r2SCAN predicts that LaGa(PO4)2 in P-3 has a dE_g/dP of 54.6 meV/GPa, a calculated dE_g/d ln V of -3.82 eV, a calculated dE_g^dir/d ln V of -4.17 eV and a B of 70.0 GPa.

r2SCAN+U gives MnCr2V3(PO4)6 in P1 an average QTAIM charge of Mn of 1.64 e, an average QTAIM charge of Cr of 1.99 e, an average QTAIM charge of V of 2.14 e, an average QTAIM charge of P of 3.90 e and an average QTAIM charge of O of -1.48 e.

r2SCAN shifted to the HSE06 gap gives K2LiRh3F12 in R-3m an ordinary refractive index at 589 nm of 1.72 and a refractive index along the c axis at 589 nm of 1.66.

r2SCAN shifted to the HSE06 gap gives LiTlCaO3 in P2_1/m a calculated E_onset − E_g of 0.40 eV, an E_onset (direct absorption, α = 10/μm) of 3.51 eV, a direct absorption coefficient at 589 nm of 0.00 per μm and a theoretical maximum power conversion efficiency of a 0.5 μm thick solar cell from direct absorption of 6.5 %.